Computed values

formula & space group & theory & result \\
\hline
La2LuAlO6 & P21/c & MACE-MPA-0+D3(BJ) (machine-learned potential) & Hill shear modulus 84.81 GPa; Young's modulus (Voigt–Reuss–Hill average) 219.2 GPa; ν$_{VRH}$ 0.292; v$_L$ (polycrystal) 6.168 km s⁻¹; isotropic aggregate V$_S$ 3.341 km s⁻¹; elastic Debye temperature θ$_D$ 477.2 K \\
YPt5Al2 & I4/mmm & PET-OMat-S (machine-learned potential) & Hill shear modulus 69.30 GPa; Young's modulus (Voigt–Reuss–Hill average) 183.1 GPa; C11 241.7 GPa; C12 133.8 GPa; C13 137.8 GPa; C33 231.2 GPa \\
monoclinic Mg$_2$VO$_4$ & C2/m & MACE-MPA-0 (machine-learned potential) & Hill shear modulus 42.13 GPa; Young's modulus (Voigt–Reuss–Hill average) 113.3 GPa; ν$_{VRH}$ 0.345; v$_L$ (polycrystal) 7.391 km s⁻¹; isotropic aggregate V$_S$ 3.595 km s⁻¹; elastic Debye temperature θ$_D$ 526.7 K \\
NbRuCu4 & F-43m & MACE-MPA-0 (machine-learned potential) & Hill shear modulus 65.77 GPa; Young's modulus (Voigt–Reuss–Hill average) 177.2 GPa; C11 311.9 GPa; C12 133.2 GPa; C44 53.48 GPa; ν$_{VRH}$ 0.347 \\
rhombohedral Mg$_4$ZnSe$_5$ & R$\bar{3}$m & MACE-MPA-0 (machine-learned potential) & Hill shear modulus 36.59 GPa; Young's modulus (Voigt–Reuss–Hill average) 91.99 GPa; C11 114.6 GPa; C12 39.99 GPa; C13 35.02 GPa; C33 118.8 GPa \\
monoclinic Sb$_2$SO$_6$ & C2/c & MACE-MPA-0+D3(BJ) (machine-learned potential) & Hill shear modulus 19.92 GPa; Young's modulus (Voigt–Reuss–Hill average) 50.64 GPa; ν$_{VRH}$ 0.272; v$_L$ (polycrystal) 3.587 km s⁻¹; isotropic aggregate V$_S$ 2.009 km s⁻¹; elastic Debye temperature θ$_D$ 276.9 K \\
cubic Cd$_4$LaY & F$\bar{4}$3m & PET-OMAD-S (machine-learned potential) & Hill shear modulus 26.63 GPa; Young's modulus (Voigt–Reuss–Hill average) 69.68 GPa; C11 97.82 GPa; C12 41.94 GPa; C44 25.79 GPa; ν$_{VRH}$ 0.308 \\
orthorhombic Ta$_5$Co & Cmmm & EAM (force field) & Hill shear modulus 50.96 GPa; Young's modulus (Voigt–Reuss–Hill average) 138.8 GPa; ν$_{VRH}$ 0.361; v$_L$ (polycrystal) 3.856 km s⁻¹; isotropic aggregate V$_S$ 1.797 km s⁻¹; elastic Debye temperature θ$_D$ 234.8 K \\
monoclinic In$_2$B$_3$As$_4$Sb & Cm & MACE-MPA-0 (machine-learned potential) & Hill shear modulus 17.94 GPa; Young's modulus (Voigt–Reuss–Hill average) 49.35 GPa; ν$_{VRH}$ 0.375; hardness (Vickers, empirical estimate) 2.710 GPa; v$_L$ (polycrystal) 3.970 km s⁻¹; isotropic aggregate V$_S$ 1.776 km s⁻¹ \\
orthorhombic Sc$_2$InN$_3$ & Pmmm & DFT (PBEsol) & Hill shear modulus 131.4 GPa; Young's modulus (Voigt–Reuss–Hill average) 323.6 GPa; ν$_{VRH}$ 0.231; v$_L$ (polycrystal) 8.020 km s⁻¹; isotropic aggregate V$_S$ 4.741 km s⁻¹ \\
orthorhombic Li$_5$CdCu$_4$ & Cmmm & PET-OMat-S (machine-learned potential) & Hill shear modulus 19.97 GPa; Young's modulus (Voigt–Reuss–Hill average) 51.34 GPa; ν$_{VRH}$ 0.286; v$_L$ (polycrystal) 3.793 km s⁻¹; isotropic aggregate V$_S$ 2.077 km s⁻¹; elastic Debye temperature θ$_D$ 283.4 K \\
Hf2Sn & P63/mmc & DFT (PBEsol) & Hill shear modulus 57.88 GPa; Young's modulus (Voigt–Reuss–Hill average) 150.2 GPa; C11 212.9 GPa; C12 106.4 GPa; C13 53.71 GPa; C33 259.0 GPa \\